Al5As2BNP3 [Pm, monoclinic] / CAM-B3LYP (remark: doubtful) / calculated band gap 3.55 eV